First-principles data

According to LDA, ordered Nb₃Al₀.₅Ga₀.₅ [Pm-3, cubic] has a density of states within about 0.4 eV of the Fermi energy of 1.232 states/eV per atom and a ΔE_mix vs. Pm-3n Nb₃Al and Pm-3n Nb₃Ga of -3.113 meV/atom.
At the PBEsol level, the (100) MoSiO₄ surface [Cmmm, orthorhombic] (film 6.3 angstroms in thickness) shows a work function Φ of 5.45 eV.